Formula & Case & Functional & Remark & Result \\
\hline
InGaZnO₄ (space group R3m) doped with 3.1×10²¹ cm⁻³ Pb on 25% of the Zn sites & Ga/Zn layer-ordered crystal, periodic neutral dopants on Cs sites, pristine r2SCAN cell, no SOC & HSE06 on r2SCAN geometries & not checked against measurements; the host is distorted throughout the cell & mean energy of the Pb p level in the conduction band relative to the VBM 6.94 eV; bottom of the Pb p level in the conduction band (above the valence band edge) 6.72 eV; highest energy of the Pb p-derived level in the conduction band, above the VBM 7.02 eV; occupancy of the Pb-derived p level in the CB 0.0 %; share on Pb of the Pb p level in the conduction band 35 % \\
amorphous In-Zn-O with In:Zn = 5:1 & In atom (bonded to 5 O; 3.96 Å from the defect) at an O vacancy (charge 0; the missing O was bonded to 3 In; nearest metals In at 1.7 Å, In at 1.8 Å, In at 2.1 Å, In at 3.5 Å and In at 3.8 Å) & LAK on r2SCAN geometries & such values missed their lab check, which had only other elements; a learned potential made the glass; it may ionize in a larger cell & C_Q(¹¹⁵In) 226 MHz \\